Task: estimate the rev-vdW-DF2 result for the reaction RuCp(CO)* → Ru(CO)* + (Cp)* on Ru(0001) (remark: close to its periodic image, so may depend on the cell's size; DFT didn't follow the whole path).
Answer: r(Ru···C) of the scissile bond in the transition structure 3.37 Å, imaginary frequency of the transition state (magnitude, rigid slab) 75 cm^-1, q_ads(TS), net Bader charge -0.83 e and ΔZPE‡ (forward) -0.09 eV

Q: What does rev-vdW-DF2 give for the reaction Ru(Me-amd)2(CO)2* → Ru(Me-amd)2(CO)* + CO* on Al-terminated RuAl(100) (Me-amd: N,N'-dimethylacetamidinate) (remark: DFT didn't follow the whole path)?
A: The r(Ru···C) of the scissile bond in the transition structure is 2.81 Å, the imaginary frequency of the transition state (magnitude, rigid slab) is 41 cm^-1, the q_ads(TS), net Bader charge is -2.50 e and the ΔZPE‡ (forward) is -0.02 eV.